an NbOI2-type monolayer of NbOI2, at +2% strain along the halogen-bridged axis with the other axis held, uniform polarization reversal at fixed lattice
functional: r2SCAN+rVV10
remark: not checked against measurements
switching barrier: 10.51 meV per 8-atom cell

an NbOI2-type monolayer of NbOBr2, at -1% biaxial strain, uniform polarization reversal at fixed lattice
functional: DFT-r2SCAN
remark: not checked against measurements
switching barrier: 7.95 meV per 8-atom cell

monolayer NbOClBr in the NbOI2 structure, Cl on the upper side and Br on the lower side, coherent switching, fixed cell
functional: DFT-PBEsol
remark: not checked against measurements
switching barrier: 14.88 meV per 8-atom cell